Calculated properties

- Mg2Cd2HgSSe4 (space group Pm): GGA-PBE (remark: doubtful: it includes the strain energy of another functional's geometry) ΔH_mix relative to Cd4HgSSe4 (R3m) and Mg4HgSSe4 (R3m) 0.920 meV per atom